With r²SCAN, we obtain for the (001) surface of MgPd2In3 (Cmcm) a surface energy per unit area of 0.90 J/m².